DFT results

compound	method	remark	result
largely disordered Ba3Al/amorphous HfSiO4 interface, interfacial oxygen 4.5 nm⁻²	DFT (r2SCAN)	a learned potential made the glass	vacuum work function of the separated metal slab 2.362 eV
largely disordered Ca3Nb on amorphous Al2O3 with 4.5 O/nm² between them	DFT (r2SCAN)	a learned potential made the glass	vacuum work function of the separated metal slab 2.859 eV
crystalline Nb3VN4/amorphous HfO2 interface, interfacial oxygen 4.5 nm⁻²	DFT (r2SCAN)	a learned potential made the glass	vacuum work function of the separated metal slab 5.783 eV
crystalline HfWN2/amorphous HfSiO4 interface	DFT (r2SCAN)	a learned potential made the glass	vacuum work function of the separated metal slab 4.576 eV; W_sep (unrelaxed) 0.780 J m⁻²
crystalline Hf3VC4/amorphous HfO2 interface, interfacial oxygen 7 nm⁻²	DFT (r2SCAN)	a learned potential made the glass	vacuum work function of the separated metal slab 5.174 eV
crystalline Mo3Cd/amorphous Al2O3 interface, interfacial oxygen 4.5 nm⁻²	DFT (r2SCAN)	a learned potential made the glass	vacuum work function of the separated metal slab 4.886 eV; W_sep (unrelaxed) 1.703 J m⁻²
largely disordered Ba3Ta on amorphous HfO2	DFT (r2SCAN)	a learned potential made the glass	vacuum work function of the separated metal slab 2.484 eV; W_sep (unrelaxed) 2.989 J m⁻²
Mn3Ni/amorphous ZrO2 interface	DFT (r2SCAN)	a learned potential made the glass	vacuum work function of the separated metal slab 4.376 eV; W_sep (unrelaxed) 2.586 J m⁻²
largely disordered PbW/amorphous Al2O3 interface	DFT (r2SCAN)	a learned potential made the glass	vacuum work function of the separated metal slab 3.964 eV; W_sep (unrelaxed) 0.650 J m⁻²
crystalline V/amorphous Al2O3 interface, interfacial oxygen 4.5 nm⁻²	DFT (r2SCAN)	a learned potential made the glass	vacuum work function of the separated metal slab 4.663 eV; W_sep (unrelaxed) 2.415 J m⁻²
Zr3Hf/amorphous Al2O3 interface	DFT (r2SCAN)	a learned potential made the glass	vacuum work function of the separated metal slab 3.396 eV; W_sep (unrelaxed) 3.562 J m⁻²
crystalline HfMoC2 on amorphous HfSiO4 with 2 O/nm² between them	DFT (r2SCAN)	a learned potential made the glass	vacuum work function of the separated metal slab 5.121 eV; W_sep (unrelaxed) 2.173 J m⁻²
Ga3V/amorphous HfSiO4 interface	DFT (r2SCAN)	a learned potential made the glass	vacuum work function of the separated metal slab 4.280 eV; W_sep (unrelaxed) 0.412 J m⁻²
crystalline ZrN/amorphous ZrO2 interface	DFT (r2SCAN)	a learned potential made the glass	vacuum work function of the separated metal slab 2.338 eV; W_sep (unrelaxed) 2.598 J m⁻²
largely disordered Mg3Tl/amorphous Al2O3 interface, interfacial oxygen 4.5 nm⁻²	DFT (r2SCAN)	a learned potential made the glass	vacuum work function of the separated metal slab 3.865 eV
largely disordered MgRe/amorphous HfO2 interface	DFT (r2SCAN)	a learned potential made the glass	vacuum work function of the separated metal slab 3.713 eV; W_sep (unrelaxed) 3.379 J m⁻²
Au3W/amorphous Al2O3 interface	DFT (r2SCAN)	a learned potential made the glass	vacuum work function of the separated metal slab 4.816 eV; W_sep (unrelaxed) 0.604 J m⁻²
Ti3Fe/amorphous HfSiO4 interface	DFT (r2SCAN)	a learned potential made the glass	vacuum work function of the separated metal slab 3.363 eV; W_sep (unrelaxed) 2.618 J m⁻²
BeTa/amorphous HfO2 interface	DFT (r2SCAN)	a learned potential made the glass	vacuum work function of the separated metal slab 4.052 eV; W_sep (unrelaxed) 3.291 J m⁻²
Au3Ni/amorphous HfO2 interface	DFT (r2SCAN)	a learned potential made the glass	vacuum work function of the separated metal slab 4.998 eV; W_sep (unrelaxed) 0.907 J m⁻²
Tl3Fe on amorphous Al2O3	DFT (r2SCAN)	a learned potential made the glass	vacuum work function of the separated metal slab 3.432 eV; W_sep (unrelaxed) 0.347 J m⁻²
crystalline NbVC2/amorphous ZrO2 interface, interfacial oxygen 7 nm⁻²	DFT (r2SCAN)	a learned potential made the glass	vacuum work function of the separated metal slab 5.659 eV
largely disordered Au3Ir/amorphous HfO2 interface, interfacial oxygen 4.5 nm⁻²	DFT (r2SCAN)	a learned potential made the glass	vacuum work function of the separated metal slab 6.511 eV
crystalline PtTa/amorphous HfO2 interface, interfacial oxygen 4.5 nm⁻²	DFT (r2SCAN)	a learned potential made the glass	vacuum work function of the separated metal slab 5.424 eV; W_sep (unrelaxed) 3.379 J m⁻²